Computed values

| crystal | symmetry | theory | calculated least direct gap [eV] | calculated band gap with spin-orbit coupling [eV] | density [g/cm³] | energy above competing phases [meV/atom] |
|---|---|---|---|---|---|---|
| InAl₄P₅ | I4̄ | HSE06 | 2.78 | 2.33 | 2.93 | 3 |